First-principles data

According to HSE06, a zirconium–carbon defect pair (ZrHf–CO) in monoclinic HfO2 (charge +3, spin 1/2, on the O site with 3 Hf at a mean 2.08 Å, about C1 symmetry, nucleus: Hf with 6 O at 2.03 to 2.28 Å and 1 C at 2.45 Å, 2.45 Å from the atom with the most spin) has a Voronoi atomic spin population ρ of 0.050 electrons, a N_s↑ − N_s↓ in the atom's PAW sphere of 0.002 electrons, a site-projected net spin of p character (PAW sphere) of 0.004 electrons and a N_d↑ − N_d↓ in the atom's PAW sphere of 0.038 electrons.
At the r2SCAN on HSE06 geometries level, a pair made of substitutional vanadium on the silicon site and substitutional sulfur on the carbon site in 4H-SiC (space group P6_3mc) (4H polytype, charge 0, spin 3/2, on the quasi-cubic site of C and the quasi-cubic site of Si, about Cs symmetry, nucleus: Si with 4 C at 1.82 to 1.91 Å, 3.14 Å from the atom with the most spin, mean of 2 alike) shows a Voronoi atomic spin population ρ of 0.024 electrons.